PBEsol predicts that LuPt2Si2 in I4/mmm (r2SCAN structure) has a product ρλ of resistivity and mean free path (constant mean free path, along a) of 12.4 ×10⁻¹⁶ Ω m², a product ρλ of resistivity and mean free path (constant mean free path, along c) of 9.21 ×10⁻¹⁶ Ω m² and a product ρλ of resistivity and mean free path (constant mean free path, from the conductivity's mean over directions) of 11.1 ×10⁻¹⁶ Ω m².

HSE06 predicts that ScIr3B in Pm-3m (r2SCAN structure) has a product ρλ of resistivity and mean free path (constant mean free path) of 15.2 ×10⁻¹⁶ Ω m².

r²SCAN gives La6Ge3I5 in C2/m (r2SCAN structure, axes b < c < a) (remark: without dispersion, so weakly bound layers or chains may lie too far apart) a product ρλ of resistivity and mean free path (constant mean free path, from the conductivity's mean over directions) of 72.5 ×10⁻¹⁶ Ω m².

LAK gives SnIrZr in P-62c, no. 190 (r2SCAN-relaxed structure) a product ρλ of resistivity and mean free path (constant mean free path, along a) of 78.8 ×10⁻¹⁶ Ω m², a product ρλ of resistivity and mean free path (constant mean free path, along c) of 19.5 ×10⁻¹⁶ Ω m² and a product ρλ of resistivity and mean free path (constant mean free path, from the conductivity's mean over directions) of 39.1 ×10⁻¹⁶ Ω m².